Q: What does r2SCAN+rVV10 give for ordered MgSnSe$_{1.5}$Te$_{0.5}$ (space group #38)?
A: The average volume per atom is 26.4 Å^3/atom.